DFT results

[DFT-r2SCAN] La,Ta co-doped antipolar orthorhombic Pbca Hf₀.₅Zr₀.₅O₂ with 6.25% La and 6.25% Ta on the cation sites, lattice-matched to the polar phase's (001) plane under 0% biaxial strain, own minimum-energy orientation, cation disorder from a single Hf₁₄Zr₁₄La₂Ta₂O₆₄ SQS (remark: not checked against measurements): calculated energy band gap (counting any defect levels) = 4.06 eV
[RPBE//r2SCAN+rVV10] (101) face of α-cristobalite SiO₂ carrying 4.9 NH₂ per nm², etch step (*O)SiF3 + HF(g) + HF(g) → *OH + HF(g) + SiF4(g) (HF breaking the last Si-O back bond, with a second HF as the proton's relay; once the site has reacted with 2 HF), 1.63 nm² surface cell (remark: r2SCAN+rVV10 missed its lab check on barriers; a higher saddle may lie on the way; a lower path may exist; a proton is already shared or passed in the adsorbed state; other bonds change too; the surface is metastable, as it has a lower form): E_act (adsorbed reactants → TS) = 1.97 eV
[DFT-HSE06] B-Ta₂O₅, substitutional bromine on the oxygen site (BrO), 4e Wyckoff site, 2 Ta neighbours, mean distance 1.91 Å: d_min(Br–O), q = +7 = 1.71 angstrom, displacement of Br from the lattice site in charge state +7 = 2.20 angstrom
[DFT (LDA)] polar orthorhombic (Pca21) ZrO2 with Sc on 6.25% of the cation sites and H on 3.12% of the anion sites, stress-free, one quasi-random Zr30Sc2O62H2 cell, uniform polarization reversal with oxygen crossing the cation planes, through Pbcm (remark: the same calculation in r2SCAN+rVV10 missed its lab check; real films switch at far lower fields): intrinsic coercive field for forward switching, from the steepest slope of the energy path = 13.8 MV/cm, intrinsic coercive field for backward switching, from the steepest slope of the energy path = 13.9 MV/cm
[PW6B95-D3(BJ)//ωB97X-D3(BJ)] homogeneous gas reaction in which GaF₃ and SiCl₄ swap ligands to yield GaClF₂ and SiCl₃F (remark: not checked against measurements): 298 K reaction enthalpy = -85.7 kJ mol⁻¹
[DD-RSH-CAM] cubic La₂O₃, substitutional silver on the lanthanum site (AgLa), 24d Wyckoff site with 6 oxygen neighbors, average site–O distance 2.45 Å (remark: less sure for a partly filled d or f shell; r2SCAN misplaces the host's 4f levels; a charge may not be stable; the host's gap may be too wide): ε(0/1-) − Ev = 2.33 eV, Ec − ε(0/1-) = 3.88 eV, ε(1-/2-) − Ev = 2.35 eV, Ec − ε(1-/2-) = 3.86 eV
[RPBE] single Pt_ad on W(110) + 0.5 ML O (2×1 adlayer in 3-fold hollows), without surface reaction (remark: the same calculation in r2SCAN+rVV10 missed its lab check): adatom binding energy Eb, free-atom reference (positive = bound) = 4.71 eV
[one-shot HSE06 on r2SCAN+rVV10 orbitals and geometries] freestanding HfO₂ membrane with (001) faces and 6 cation layers, derived from the monoclinic P21/c polymorph, 2×1 cell, bare, 1 Be and 1 V_O per 53 Å² cell with Be substituted for Hf, dopants in the outermost cation layer (remark: the same calculation in r2SCAN+rVV10 missed its lab check; the doped film is only metastable with the dopants in the middle): E_seg of Be from mid-film, negative = favorable = -2.055 eV per Be